First-principles data

In$_2$Ta$_4$O$_{11}$ (R$\bar{3}$c), (11$\bar{2}$6) facet
functional: r²SCAN
surface energy σ: 0.8 J/m²

Lu3HfPt4Sn4 (P-62m), (10-11) surface
functional: r²SCAN
surface energy σ: 1.4 J/m²

Cs4MgBi2 (Pbca), (110) surface
functional: r²SCAN
surface energy σ: 0.2 J/m²

TaOsP (Pnma), (101) surface
functional: r²SCAN
surface energy σ: 2.3 J/m²

Ag2NiO3 (Cm), (100) surface, no spin
functional: r²SCAN
remark: may be polar
surface energy σ: 0.6 J/m²

LiHf$_2$N$_3$ (Immm), (011) facet
functional: r²SCAN
surface energy σ: 1.4 J/m²

ordered Sn$_{0.5}$Ge$_{0.5}$Se (R3m), (10$\bar{1}$1) facet
functional: r²SCAN
surface energy σ: 0.3 J/m²

ZnGaAlSiN$_4$ (I$\bar{4}$), (110) facet
functional: r²SCAN
surface energy σ: 3.3 J/m²

MoZn$_2$ (P6$_3$/mmc), (10$\bar{1}$0) facet
functional: r²SCAN
surface energy σ: 2.0 J/m²

Bi$_2$TeF$_4$ (R$\bar{3}$m), (10$\bar{1}$7) facet
functional: r²SCAN
surface energy σ: 0.2 J/m²

NaSc2S3 (P-3m1), (01-13) surface
functional: r2SCAN+rVV10
surface energy σ: 0.7 J/m²

Sr$_3$NdO$_4$ (Pm$\bar{3}$m), (110) facet
functional: r²SCAN
surface energy σ: 0.8 J/m²

ordered K$_{0.5}$Na$_{0.5}$LiMgSiS$_4$ (Pca2$_1$), (100) facet
functional: r2SCAN+rVV10
remark: perhaps lowered by a distortion
surface energy σ: 0.5 J/m²

Pb$_4$Bi$_3$ (P6$_3$/m), (14$\bar{5}$0) facet
functional: r2SCAN+rVV10
surface energy σ: 0.4 J/m²

ZrSnTe$_3$ (Pnma), (101) facet
functional: r²SCAN
surface energy σ: 0.1 J/m²

YBi$_3$O$_6$ (Ia$\bar{3}$), (110) facet
functional: r²SCAN
surface energy σ: 0.4 J/m²

ordered Cd$_{0.75}$Zn$_{0.25}$Se (P$\bar{4}$3m), (310) facet
functional: r²SCAN
remark: perhaps lowered by a distortion
surface energy σ: 0.5 J/m²

rhombohedral boron nitride, (11$\bar{2}$0) facet
functional: r2SCAN+rVV10
surface energy σ: 4.1 J/m²

GaRh$_3$S$_6$ (P2$_1$), (111) facet
functional: r²SCAN
remark: may be polar
surface energy σ: 1.0 J/m²

HfSnO$_4$ (P2$_1$/c), (11$\bar{1}$) facet
functional: r²SCAN
surface energy σ: 1.5 J/m²

Mg$_4$P$_6$N$_{12}$Te (I$\bar{4}$3m), (321) facet
functional: r²SCAN
remark: may be polar
surface energy σ: 2.1 J/m²

Y$_2$BC (C2/m), (40$\bar{3}$) facet
functional: r2SCAN+rVV10
surface energy σ: 1.2 J/m²

Ca$_2$Cu$_9$Zn$_8$ (R$\bar{3}$m), (10$\bar{1}$0) facet
functional: r²SCAN
surface energy σ: 1.3 J/m²

Cs2In2Sb2I (I4/mmm), (107) surface
functional: r2SCAN+rVV10
surface energy σ: 0.3 J/m²